Computed values

1. Sr2ZnO2I2 in I4/mmm, no. 139: HISS+SOC calculated Eg (direct) 4.260 eV, directional harmonic mean hole mass ⟨1/mh*⟩⁻¹ 0.682 m0
2. Ba2HfO4 in I4/mmm, no. 139, (001) facet, 20.0 Å film: HSE06@PBE (remark: doubtful: the cell, or its vacuum, may be too small for this result) calculated Eg (direct) 4.223 eV